| compound | case | theory | remark | result |
|---|---|---|---|---|
| aluminum (100) surface, bare before adsorption, with 12.6 × 10¹⁴ I atoms/cm² adsorbed | reaction HI(g) → I(surface) + 1/2 H2(g), surface unit cell of 1.27 nm² | rev-vdW-DF2//r2SCAN+rVV10 | r2SCAN+rVV10 missed its lab check; a lower structure may exist; a rebuilt layer, which a real surface needn't reach | coverage-averaged reaction energy, 0 → this coverage -1.19 eV |
| Br-substituted hydroxylated MgO(111) (13.1 bridging OH/nm² before substitution, 3.3 OH/nm² replaced) | reaction OH(surface) + HBr(g) → Br(surface) + H2O(g), surface unit cell of 0.92 nm² | HSE06//r2SCAN+rVV10 | not checked against measurements | coverage-averaged reaction energy, 0 → this coverage -0.10 eV; mean reaction energy between 1.1 nm⁻² and this coverage 0.06 eV |
| initially bare Ag(111), after adsorbing 27.8 O per nm² | reaction O(g) → O(surface), 0.86 nm² cell | r2SCAN+rVV10 | this method missed its lab check; a rebuilt layer, which a real surface needn't reach; the slab may be too thin | coverage-averaged reaction energy, 0 → this coverage -3.24 eV |
| rearranged OH-terminated amorphous Ta2O5 after adsorption of 4.7 HCl/nm² | reaction HCl(g) → HCl(surface, split or whole), surface unit cell of 1.27 nm² | r2SCAN+rVV10 | not checked against measurements; a rebuilt layer, which a real surface needn't reach; one patch of a glass that a learned potential made; the starting surface has a lower form | coverage-averaged reaction energy, 0 → this coverage -1.02 eV; mean reaction energy between 3.1 nm⁻² and this coverage -0.64 eV |
| hydroxylated monoclinic ZrO2(001), with 7.5 bridging OH per nm², after replacing 5.6 OH per nm² by Cl | reaction OH(surface) + 1/2 Cl2(g) → Cl(surface) + 1/2 O2(g) + 1/2 H2(g), 1.07 nm² cell | RPBE//r2SCAN+rVV10 | not checked against measurements | coverage-averaged reaction energy, 0 → this coverage 1.57 eV |
| initially bare tetragonal SrTiO3(001), SrO-ended, after adsorbing 0.8 HF per nm² | reaction HF(g) → HF(surface, split or whole), 1.21 nm² cell | HSE06//r2SCAN+rVV10 | not checked against measurements | coverage-averaged reaction energy, 0 → this coverage -2.16 eV |
| initially bare ZrN(100), after replacing 9.5 N per nm² by 2 O each | reaction N(surface) + 2 H2O(g) → 2 O(surface) + NH3(g) + 1/2 H2(g), 0.84 nm² cell | r2SCAN+rVV10 | not checked against measurements; a rebuilt layer, which a real surface needn't reach; the slab may be too thin | coverage-averaged reaction energy, 0 → this coverage -3.05 eV; mean reaction energy between 7.2 nm⁻² and this coverage -3.18 eV |
| initially bare α-Al2O3(1-102), after replacing 8.2 O per nm² by S | reaction O(surface) + 1/2 S2(g) → S(surface) + 1/2 O2(g), 1.22 nm² cell | r2SCAN+rVV10 | not checked against measurements; a rebuilt layer, which a real surface needn't reach | coverage-averaged reaction energy, 0 → this coverage 2.47 eV |
| iridium (100) surface, bare before adsorption, with 20.4 × 10¹⁴ F atoms/cm² adsorbed | reaction F(g) → F(surface), surface unit cell of 1.18 nm² | r2SCAN+rVV10 | this method missed its lab check; a rebuilt layer, which a real surface needn't reach | coverage-averaged reaction energy, 0 → this coverage -3.30 eV |
| 4H-SiC(000-1) surface with every top-layer C capped by one H, after 6.1 H per nm² are exchanged for F | reaction H(surface) + HF(g) → F(surface) + H2(g), surface unit cell of 0.98 nm² | RPBE//r2SCAN+rVV10 | r2SCAN+rVV10 missed its lab check on metals; a rebuilt layer, which a real surface needn't reach; on the hexagonally stacked one of this polytype's two terraces | coverage-averaged reaction energy, 0 → this coverage 0.51 eV; mean reaction energy between 3.1 nm⁻² and this coverage -0.45 eV |
| initially bare α-quartz SiO2(0001), closed by siloxane bridges, after replacing 0.7 O per nm² by 2 Cl each | reaction O(surface) + Cl2(g) → 2 Cl(surface) + 1/2 O2(g), 1.44 nm² cell | r2SCAN+rVV10 | not checked against measurements; a rebuilt layer, which a real surface needn't reach | coverage-averaged reaction energy, 0 → this coverage 0.64 eV |
| gold (100) surface, bare before adsorption, with 8.9 × 10¹⁴ F atoms/cm² adsorbed | reaction 1/2 F2(g) → F(surface), surface unit cell of 1.34 nm² | r2SCAN+rVV10 | this method missed its lab check; a rebuilt layer, which a real surface needn't reach | coverage-averaged reaction energy, 0 → this coverage -1.99 eV; mean reaction energy between 5.9 nm⁻² and this coverage -1.72 eV |